First-principles data

formula, space group, system, theory, result
BiMnO3, Pnma, -, r2SCAN+U, vibrational free energy at 50 K 52 meV/atom; vibrational free energy at 100 K 50 meV/atom; vibrational free energy at 200 K 37 meV/atom; vibrational free energy at 298 K 16 meV/atom; vibrational free energy at 600 K -88 meV/atom; vibrational free energy at 1000 K -283 meV/atom
TaGdNaKO5, P4/nmm, -, r²SCAN, total magnetic moment per atom 0.78 μ_B/atom
RbNa2BO3, Pmmn, at 300 K, r²SCAN, lattice contribution to the thermal conductivity along a within one grain of size 100 nm 2.5 W/mK; intragrain lattice thermal conductivity along b for a grain size of 100 nm 2.0 W/mK; intragranular κ_lat along the c axis (grain size 100 nm) 2.0 W/mK
Sn3Ti2O10, Cmm2, -, r²SCAN, nearest-neighbour Ti–O distance 1.94 Å; nearest-neighbour Sn–O distance 2.03 Å